r2SCAN meta-GGA run on Y2Rh6B (yttrium rhodium boride) [Fm-3m, No. 225] finished: bulk modulus K = 189 GPa
r²SCAN+rVV10 run on Ba2PdGeSi2 [Pmm2, No. 25] finished: bulk modulus K = 61 GPa
DFT (PBEsol) run on ZrPt5Al intermetallic [P4/mmm, No. 123] finished: average vacancy-set energy = 1.91 eV
r2SCAN meta-GGA run on BiScO3 [Pnma] finished: theoretical direct band gap = 3.14 eV